First-principles data

r2SCAN shifted to the HSE06 gap run on post-aragonite barium carbonate finished: direct optical absorption onset E_onset at 1 μm⁻¹ = 6.77 eV, calculated onset energy in excess of the band gap Eg = 0.30 eV, direct optical absorption onset E_onset at 10 μm⁻¹ = 7.22 eV, α_direct at λ = 589 nm = 0.00 per μm, ideal PCE at 0.5 μm absorber thickness (direct transitions only) = 0.0 %
r2SCAN shifted to the HSE06 gap run on Mn2Ru(CN)6 [P-31m] finished: direct optical absorption onset E_onset at 1 μm⁻¹ = 4.86 eV, calculated onset energy in excess of the band gap Eg = 0.32 eV, direct optical absorption onset E_onset at 10 μm⁻¹ = 4.94 eV, α_direct at λ = 589 nm = 0.00 per μm, ideal PCE at 0.5 μm absorber thickness (direct transitions only) = 0.0 %
r2SCAN shifted to the HSE06 gap run on SrI₂·2H₂O [C2/c] finished: direct optical absorption onset E_onset at 1 μm⁻¹ = 4.56 eV, calculated onset energy in excess of the band gap Eg = 0.20 eV, direct optical absorption onset E_onset at 10 μm⁻¹ = 5.42 eV, α_direct at λ = 589 nm = 0.00 per μm, ideal PCE at 0.5 μm absorber thickness (direct transitions only) = 0.0 %
r2SCAN+U shifted to the HSE06 gap run on NaCr₃O₈ [C2/m] finished: direct optical absorption onset E_onset at 1 μm⁻¹ = 3.24 eV, calculated onset energy in excess of the band gap Eg = 0.09 eV, direct optical absorption onset E_onset at 10 μm⁻¹ = 3.36 eV, α_direct at λ = 589 nm = 0.00 per μm, ideal PCE at 0.5 μm absorber thickness (direct transitions only) = 2.5 %
r2SCAN shifted to the HSE06 gap run on lanthanum magnesium titanate (La₂MgTiO₆) [C2/m] finished: direct optical absorption onset E_onset at 1 μm⁻¹ = 5.06 eV, calculated onset energy in excess of the band gap Eg = 0.09 eV, direct optical absorption onset E_onset at 10 μm⁻¹ = 5.19 eV, α_direct at λ = 589 nm = 0.00 per μm, ideal PCE at 0.5 μm absorber thickness (direct transitions only) = 0.0 %
r2SCAN shifted to the HSE06 gap run on KCuPO₄·H₂O [P2₁/c] finished: direct optical absorption onset E_onset at 1 μm⁻¹ = 4.06 eV, calculated onset energy in excess of the band gap Eg = 0.01 eV, direct optical absorption onset E_onset at 10 μm⁻¹ = 4.12 eV, α_direct at λ = 589 nm = 0.00 per μm, ideal PCE at 0.5 μm absorber thickness (direct transitions only) = 0.0 %
r2SCAN shifted to the HSE06 gap run on Lu₃O₂F₅ [Pnma] finished: direct optical absorption onset E_onset at 1 μm⁻¹ = 7.82 eV, calculated onset energy in excess of the band gap Eg = 0.53 eV, direct optical absorption onset E_onset at 10 μm⁻¹ = 8.46 eV, α_direct at λ = 589 nm = 0.00 per μm, ideal PCE at 0.5 μm absorber thickness (direct transitions only) = 0.0 %
r2SCAN+rVV10 shifted to the HSE06 gap run on CsAtCl2 [R-3m] finished: direct optical absorption onset E_onset at 1 μm⁻¹ = 3.39 eV, calculated onset energy in excess of the band gap Eg = 0.38 eV, direct optical absorption onset E_onset at 10 μm⁻¹ = 5.29 eV, α_direct at λ = 589 nm = 0.00 per μm, ideal PCE at 0.5 μm absorber thickness (direct transitions only) = 1.5 %
r2SCAN+U+rVV10 shifted to the HSE06 gap run on CdMn₂Br₆ [C2/m] finished: direct optical absorption onset E_onset at 1 μm⁻¹ = 4.68 eV, calculated onset energy in excess of the band gap Eg = 0.65 eV, direct optical absorption onset E_onset at 10 μm⁻¹ = 5.21 eV, α_direct at λ = 589 nm = 0.00 per μm, ideal PCE at 0.5 μm absorber thickness (direct transitions only) = 0.0 %
r2SCAN+rVV10 shifted to the HSE06 gap run on C₁₇H₁₄N₂O [P1̄] finished: direct optical absorption onset E_onset at 1 μm⁻¹ = 4.13 eV, calculated onset energy in excess of the band gap Eg = 0.03 eV, direct optical absorption onset E_onset at 10 μm⁻¹ = 4.19 eV, α_direct at λ = 589 nm = 0.00 per μm, ideal PCE at 0.5 μm absorber thickness (direct transitions only) = 0.0 %
r2SCAN shifted to the HSE06 gap run on SrB2O4 [Cc] finished: direct optical absorption onset E_onset at 1 μm⁻¹ = 7.97 eV, calculated onset energy in excess of the band gap Eg = 0.49 eV, direct optical absorption onset E_onset at 10 μm⁻¹ = 8.39 eV, α_direct at λ = 589 nm = 0.00 per μm, ideal PCE at 0.5 μm absorber thickness (direct transitions only) = 0.0 %
r2SCAN+rVV10 shifted to the HSE06 gap run on C₉H₁₅N₃O₆S [P1̄] finished: direct optical absorption onset E_onset at 1 μm⁻¹ = 3.24 eV, calculated onset energy in excess of the band gap Eg = 0.02 eV, direct optical absorption onset E_onset at 10 μm⁻¹ = 3.39 eV, α_direct at λ = 589 nm = 0.00 per μm, ideal PCE at 0.5 μm absorber thickness (direct transitions only) = 2.6 %